Simulation summary

Task: estimate the PBEsol ΔSCF on r2SCAN geometries result for a Mo atom (bonded to 2 O at 2.16 to 2.27 Å and 9 Mo at 2.66 to 3.24 Å; bonded to the added O; in the electrode's outer plane) at interstitial O (1.5 Å outside the electrode's outer plane) in a stack of monoclinic HfO2(010) film contacted on both sides by Mo(110) (remark: atoms' shifts narrowly missed their lab check; one small model of the interface).
Answer: XPS binding-energy shift of Mo 3d from the same atom's defect-free value 0.21 eV, contribution of initial-state effects to the molybdenum 3d XPS shift compared with the same atom without the defect 0.27 eV and contribution of final-state screening to the molybdenum 3d XPS shift compared with the same atom without the defect -0.06 eV